DFT results

crystal, symmetry, theory, remark, formation enthalpy [eV per atom], observed
YCuGe, P63mc, PBEsol, -, -0.74, -
BiCaIn4Sb, No. 8, PET-MAD-S 1.6 (machine-learned potential), doubtful: it relaxed to a cell whose proportions differ from the given one's by over 8%, -0.23, -
As2Ga3Sb, No. 31, PET-MAD-S 1.6 (machine-learned potential), -, -0.36, -
Hf3S3Se2Te, No. 156, HSE06, doubtful: it includes the strain energy of another functional's geometry, -1.53, -
Cu2MgS4Sn, No. 111, LDA, -, -0.71, -
CaGe4Ir4Sr, No. 65, PBEsol, -, -0.66, -
Ti2ZrAl5, I4/mmm, SCAN+rVV10, doubtful: it includes the strain energy of another functional's geometry, -0.51, -
Ba3O2Te, No. 164, PBEsol, -, -2.19, -
La2SiZn, No. 26, MACE-MPA-0 (machine-learned potential), -, -0.53, -
ordered In0.625Ga0.375P, No. 160, PET-OMAD-S (machine-learned potential), -, -0.25, -
MnO6Pd2, No. 162, MS2, doubtful: it includes the strain energy of another functional's geometry, -0.88, -
CdPb3Se3Te, No. 160, LDA, -, -0.33, -
GaAlTe3, R3c, PBEsol, -, -0.23, -
GeMoSi, No. 12, PBEsol, -, -0.40, -
Cu3KSSe, No. 156, HSE06, -, -0.62, -
S2Sn, No. 60, HSE06, doubtful: it includes the strain energy of another functional's geometry, -0.21, S2Sn (P-3m1): formation enthalpy -40 kcal/mol (298 K)
Al2InN4Y, No. 82, LDA, doubtful: it includes the strain energy of another functional's geometry, -1.25, -
Al3Mn2Ru, No. 123, PBEsol, -, -0.35, -
Cd4Se2Te3Zn, No. 160, r2SCAN, -, -0.63, -
AsCl5Fr2, No. 107, PET-MAD-S 1.6 (machine-learned potential), -, -1.60, -
N2Sc3, No. 164, r2SCAN+SOC, -, -1.77, -
AlAs4Ga5N2, No. 156, PET-OMAD-S (machine-learned potential), -, -0.17, -
BiClSr2, No. 166, PET-OMat-S (machine-learned potential), -, -1.48, -
AgCuMgSe2, No. 13, MS-B86bl, -, -0.43, -
AgZn3, No. 65, HSE06, doubtful: it includes the strain energy of another functional's geometry, -0.01, AgZn3 (P63/mmc): formation enthalpy -21.8 kJ/mol (298 K)
Ge4Hf3Nb2Ta2Zr, No. 5, HSE06, -, -0.73, -
C3TaZr2, No. 71, MS-B86bl, -, -0.85, -
GaMg3N, No. 221, r2SCAN+rVV10, -, -0.47, -
Hg4SSeTe2, No. 160, r2SCAN, -, -0.19, -
AsO8PSrZr, No. 8, PBEsol, -, -2.55, -
Cl6CsMnSc, No. 149, r2SCAN, -, -2.18, -
ordered ZnS0.75Te0.25, No. 115, SCAN, doubtful: it includes the strain energy of another functional's geometry, -0.79, -